- Gd2O3 (P63mc): DFT-r2SCAN calculated E_gap 4.11 eV [expt.: Gd2O3 (Ia-3): band gap 5.5 eV]
- Ti5Si2As2 (Cmce): DFT-r2SCAN calculated E_gap 0.00 eV